First-principles data

DFT-r2SCAN gives Mg substituting for Al at the Σ3 (112)[1-10] symmetric tilt grain boundary in RuAl with the CsCl structure (segregation site: most open Al, boundary area per solute atom = 0.87 nm²) (remark: not checked against measurements; the host has moments that may be an artifact) a segregation energy relative to a substitutional site in bulk RuAl (negative = favorable segregation) of -0.31 eV.
DFT-PBEsol predicts that Cu substituting for Ru at the metastable form of the coincidence interface of RuAl(110) with O-terminated α-quartz SiO2(0001) (one solute atom per 1.26 nm², with SiO2 strained 1.1% and -1% to fit a 10:6 surface-cell match at 0° rotation) (remark: not checked against measurements; an idealized interface, with no sites tried inside the SiO2; the partner has distorted; the clean interface may be only metastable; the interface was relaxed in a higher electronic state; the solute relaxes over 1 Å off that site) has a ΔE_seg for the lowest-energy segregation site, bulk RuAl substitutional reference (negative = attractive) of -1.25 eV.
DFT-PBEsol gives Al substituting for Ru at the coincidence interface of RuAl(110) with Ti-terminated TiN(111) (one antisite atom per 1.64 nm², matched at 13:21 surface cells, rotated by 11.3°, TiN strained by 1.7% and -1.2%) (remark: not checked against measurements; an idealized interface, with no sites tried inside the TiN) a ΔE_seg for the lowest-energy segregation site, bulk RuAl substitutional reference (negative = attractive) of -0.29 eV.